According to DFT-r2SCAN, interstitial H next to interstitial N in 4H-SiC in P63mc (4H polytype, charge +1, Cs symmetry, local vibrational mode: the 4th highest of 5, a bend or wag of H across its bond to C) has an isotope shift of the harmonic wavenumber (¹³C in place of ¹²C at a C 1.09 Å from the defect's H) of -1.0 cm-1.
According to DFT-r2SCAN, a Ga-for-Si substitution adjacent to a B-for-Si substitution in alpha-quartz SiO2 (charge -1, C1 symmetry, local vibrational mode: the only one, in a phonon gap) (remark: its lab check passed, but had no case like this; may lie within the host's longitudinal optical band) has an isotope shift of the harmonic wavenumber (¹⁰B in place of ¹¹B at the defect's B) of 18.9 cm-1 and an isotope shift of the harmonic wavenumber (³⁰Si in place of ²⁸Si at a nearby Si) of -6.5 cm-1.
At the DFT-r2SCAN level, an Y-for-Hf substitution adjacent to a C-for-O substitution in baddeleyite-type HfO2 (charge +3, at a 3-fold site of O, C1 symmetry, local vibrational mode: the 2nd highest of 2) (remark: its lab check passed, but had no case like this) shows an isotope shift of the harmonic wavenumber (¹³C in place of ¹²C at the defect's C) of -27.4 cm-1 and an isotope shift of the harmonic wavenumber (¹⁸O in place of ¹⁶O at an O 1.29 Å from the defect's C) of -26.3 cm-1.
According to DFT-r2SCAN, a F interstitial defect adjacent to substitutional Zn in Si-I (charge -1, C1 symmetry, local vibrational mode: the only one, mainly a stretch of Si-F) has an isotope shift of the harmonic wavenumber (³⁰Si in place of ²⁸Si at a Si 1.63 Å from the defect's F) of -9.2 cm-1.